## reaction Co(Cp)* + O* → Co(cyclo[CCHCHCHCH])* + OH* on Co(0001)
harmonic transition-state theory on rev-vdW-DF2 results
remark: this method missed its lab check on barriers; an adsorbate's ring lies on the surface, and has nearly left its metal
log10 of the reverse rate constant in s⁻¹ at 300 °C, per site at unit coverages: 4.4

## bare amorphous Al2O3, Cl atom (bonded to Zr, and to Al of the surface; one of 2 alike) of intact adsorbed ZrCl4, coverage 0.90 per nm²
r²SCAN ΔSCF on r²SCAN+rVV10 geometries results
remark: its lab check passed, but had no case like this; one small patch, and a learned potential made the glass; at best metastable, as a reacted form is lower
Cl 2p3/2 binding energy (referenced to the vacuum level of the adsorbate-free surface, calibrated to one measured line): 205.37 eV

## amorphous GaZnO_x (Ga/Zn = 2/1), Ga atom (bonded to 4 O; 2.62 Å from the defect) at interstitial H (charge +1; as a hydroxyl; nearest metals Ga at 2.4 Å, Zn at 2.4 Å, Ga at 2.6 Å, Ga at 3.1 Å and Ga at 3.3 Å)
r2SCAN meta-GGA results
remark: such values missed their lab check; a learned potential made the glass
⁷¹Ga quadrupolar coupling constant C_Q: -13.0 MHz
η_Q: 0.88

## BH2(ads) on B-precovered Ru(10-15) with an B areal density of 11.8 × 10^14 cm⁻², 1.35 nm² cell
rev-vdW-DF2 results
remark: this method missed its lab check on clean surfaces
formation energy w.r.t. BH3(g) + H2(g): -2.31 eV
ΔE_ads relative to the clean surface (positive = weaker adsorption): 0.40 eV

## aluminum nitride, calcium–hydrogen defect pair (Ca_Al–H_i), charge +1, spin 1/2, about C1 symmetry, nucleus: Al with 4 N at 1.85 to 1.91 Å, 1.91 Å from the atom with the most spin
PBEsol on HSE06 geometries results
quadrupole coupling constant C_Q(²⁷Al): 4.94 MHz
local spin population from Voronoi analysis: -0.002 electrons

## amorphous SiO2 with 4.1 OH/nm², band of the antisymmetric C-H stretch of CH3 bonded to C (2 modes per cell) at the reacting site after the step (O)2Hf(NEtMe)2* + H2O → (O)2Hf(NEtMe)(OH)* + HNEtMe (earlier: Hf(NEtMe)4 binds at O-H and loses NEtMe as HNEtMe, then the grafted group loses NEtMe as HNEtMe to another O-H), 1.5 nm² cell
r²SCAN+rVV10 results
remark: such values missed their lab check in r2SCAN+rVV10; one small patch, and a learned potential made the glass; the product may have lower forms
intensity-weighted harmonic frequency ΣI_iω_i/ΣI_i: 3100 cm-1
anharmonic frequency (Morse estimate): 2971 cm-1
harmonic frequency with H replaced by D: 2296 cm-1

## amorphous multicomponent oxide with In, Ga and Zn cations in a mole ratio of 5:1:6, O atom (bonded to 2 In, 1 Ga and 1 Zn; 3.40 Å from the defect) at an O vacancy with one H 2.0 Å away (charge -1; as H on metal; the missing O was bonded to 1 In, 1 Ga and 1 Zn; the metals nearest to the vacant site are Zn at 1.6 Å, Ga at 1.7 Å, In at 2.3 Å, Zn at 3.4 Å and In at 3.4 Å)
r2SCAN meta-GGA results
remark: not checked against measurements; a learned potential made the glass; it may ionize in a larger cell; metals trap two of the electrons, and in HSE06 such forms are almost never as stable as charge +1; without the cell's charged background, about 0.2 eV higher per unit of positive charge; with the core hole its sign may differ
initial-state O 1s core-level binding energy shift relative to the O average in the defect-free film: -0.14 eV
ΔE_B(O 1s, initial state) with respect to the same site in the defect-free cell: -0.27 eV

## Ru atom dissolved interstitially in amorphous SiBCN with 8% H content, mean over cells' lowest sites
r²SCAN+rVV10 on r²SCAN geometries results
remark: not checked against measurements; the glass is a bond-switching model; the guest binds to a flaw of the glass in some cells; charge or spin leaves the guest in some cells
(+1/+2) charge transition level above the VBM: 0.59 eV
(0/+1) charge transition level above the VBM: 0.81 eV